V$_{4}$CrSi$_{3}$ (I4/mcm) was studied in r²SCAN, where its largest sphere-integrated spin magnetisation equals 1.68 μB.
Within r2SCAN+rVV10, BaGdAgPo$_{3}$ (Cmcm) is found to have an energy above the ground-state hull of 0.0 meV per atom, a cohesive energy of the solid of 4.06 eV per atom, a calculated density of 8.27 g/cc and a formation energy per atom including spin-orbit coupling of -1.122 eV per atom.
MgHf$_{4}$Co$_{5}$ (P4/mmm) was studied in r²SCAN, where its cell volume per atom equals 15.6 Å^3/atom.
Within r²SCAN, MnPd$_{6}$As (P4/mmm) is found to have an As 4p electron count per atom (filled states) of 3.2 and a normalized first moment of the occupied As 4p projected density of states about E$_{F}$ of -4.90 eV.